Computed values

- tetragonal AgBaNaSe$_{4}$V (space group I$\bar{4}$, tetragonal): PBEsol volume 26.4 A^3/atom
- MoCo2 (space group Fd-3m): MS0 volume 12.2 A^3/atom
- orthorhombic Mo$_{3}$W$_{5}$ (space group Cmmm, orthorhombic), lattice parameters set to Ta$_{3}$W$_{5}$ values: r²SCAN bulk resistivity at room temperature 7.3 micro-ohm cm
- tetragonal BiGa$_{2}$Sb (space group I$\bar{4}$2d, tetragonal): PBEsol lowest zone-centre optic mode frequency (negative when imaginary) 35.91 cm^-1
- Cs2PbCl2At2 (space group I4/mmm), +2% uniaxial strain along [110], other dimensions held: PBEsol elastic strain energy 1.569 meV per atom, axial stress under uniaxial loading (tensile positive) 0.561 GPa
- tetragonal AgAlZr$_{6}$ (space group P4/mmm, tetragonal): PBEsol bulk modulus 107 GPa
- orthorhombic Ca$_{4}$SSe$_{3}$ (space group Cmmm, orthorhombic), biaxially strained by -3.6% in the (001) plane, cell otherwise fixed: r2SCAN+D4 mean clamped-ion dielectric constant 5.146, n$_{∞}$ (orientational average) 2.268
- monoclinic Bi$_{3}$In$_{6}$SeTe$_{2}$ (space group C2/m, monoclinic): r²SCAN density of electronic states g(E) within roughly 0.4 eV on either side of the Fermi level 0.371 states/eV per atom, maximum zone-centre vibrational frequency of the computational cell 125.9 cm^-1
- trigonal AlGa$_{4}$InSb$_{6}$ (space group P3m1, trigonal): SOGGA volume 29.4 A^3/atom
- hexagonal Pd$_{5}$Ru (space group P$\bar{6}$2m, hexagonal), +1.5% [11$\bar{2}$0] uniaxial strain: LDA theoretical electronic band gap 0.00 eV
- trigonal Mn$_{6}$N (space group P$\bar{3}$1m, trigonal), (0001)-plane biaxial strain: +1.6%: SevenNet-l3i5 (machine-learned potential) elastic strain energy 4.029 meV per atom, avg. in-plane stress (+ = tension) 4.204 GPa
- rhombohedral H$_{5}$NaRb$_{4}$ (space group R$\bar{3}$m, rhombohedral): r²SCAN ρ 2.542 g/cm^3, mean NN distance 2.867 angstrom, a 4.064 angstrom, lattice parameter c 50.68 angstrom, mean bond length between the Na site and its 6 nearest neighbours 2.686 angstrom